Simulation summary

Formula & Symmetry & Functional & Remark & Energy relative to the Fm-3m structure [meV/atom] \\
\hline
AlZnY$_{2}$ & #123 & LDA & doubtful: it includes the strain energy of another functional's geometry & -7.21 \\